First-principles data

Within DFT-r2SCAN, La3In2Ga (space group P-3m1) is found to have a principal component of the electric field gradient at the indium site of -1.42 ×10²¹ V/m², an asymmetry parameter η of the In EFG tensor of 0.00, an In quadrupolar coupling magnitude of 26.5 MHz, a frequency of the uppermost In NQR line of 4.42 MHz, a principal component of the electric field gradient at the gallium site of 1.76 ×10²¹ V/m² and an asymmetry parameter η of the Ga EFG tensor of 0.00.
Cu<sub>2</sub>CeSi<sub>2</sub> (space group I4/mmm, #139) was studied in DFT-r2SCAN, where its principal component of the electric field gradient at the copper site equals -1.71 ×10²¹ V/m², its asymmetry parameter η of the Cu EFG tensor equals 0.01, its Cu quadrupolar coupling magnitude equals 9.11 MHz, its frequency of the uppermost Cu NQR line equals 4.56 MHz, its principal component of the electric field gradient at the silicon site equals 2.15 ×10²¹ V/m² and its asymmetry parameter η of the Si EFG tensor equals 0.00.